First-principles data

According to LDA, Sc3Mg (No. 44) (remark: doubtful: it includes the strain energy of another functional's geometry) has an energy of mixing from Sc and Mg in the P63/mmc structure of 17.83 meV/atom.
According to LDA, ScMg (No. 123) (remark: doubtful: the cell and its end members may not have kept one structure) has an energy of mixing from Sc and Mg in the P63/mmc structure of -25.95 meV/atom.